With HSE, we obtain for the hydrogen–indium complex (H(i)–In(Hf)) in baddeleyite-type hafnium oxide (spin state with total moment 0 μB for defect charge 0 and 1 μB for defect charge -1) (remark: one charge is never the lowest (negative U); such energies were too low in their lab check) a vertical photoionization energy for electron emission from charge state -1 of 1.12 eV. Calculations on Mg on Ga's site next to a vacancy of Ga in β-Ga2O3 [C2/m] (on the Ga site with 4 O neighbours at a mean 1.84 Å and the Ga site with 4 O neighbours at a mean 1.84 Å, net spin 2 μB at charge +2 and 1 μB at charge +1) with HSE (remark: the same atoms are lower as another defect; the host also self-traps holes; such energies were too low in their lab check) yield a vertical absorption energy for exciting a valence band electron to the defect at charge +2 of 2.00 eV. With HSE, we obtain for carbon replacing silicon (CSi) in β-silicon nitride [P63/m] (spin state with total moment 1 μB for defect charge -1 and 0 μB for defect charge -2) (remark: one charge is never the lowest (negative U); such energies were too low in their lab check) a vertical photoionization energy for electron emission from charge state -2 of 3.54 eV and an Eem^vert (h⁺ capture, initial q = -2) of 2.23 eV.